DFT results

| formula | system | theory | nearest Ir neighbor distance of the Pt solute [angstrom] | Bader partial charge of the Pt impurity atom [e] | volume of the Voronoi polyhedron around the Pt solute [Å^3] |
|---|---|---|---|---|---|
| Pt segregated at the Σ5 (210)[001] symmetric tilt grain boundary in fcc Ir | ground-state solute position, one solute per 0.83 nm² of boundary | r²SCAN | 2.83 | -0.18 | 17.2 |